DFT results

formula  space group  case  functional  remark  binding energy (positive if they attract) [eV]
Ru  P63/mmc  Ti-N pair (Ti on Ru's site and interstitial N), 96-site supercell, 4.29 Å apart, sharing 1 host neighbour, N beside 6 Ru  PBEsol on rescaled r2SCAN geometries  not checked against measurements; may not be converged with the k-mesh  -0.007